At the DFT (PBE) level, Vac$_\text{La}^{×}$ in lanthanum yttrium oxide in P3m1, no. 156 (30-atom supercell) shows a net spin moment of the cell of 3 μB and a largest spin moment on one atom of 0.277 μB.
According to DFT (PBEsol), MgZnO2 in R-3m (under -3% of biaxial strain in the (0001) plane ({111} on the underlying cubic axes)) has a lattice constant a of 2.917 Å and a lattice constant c of 14.90 Å.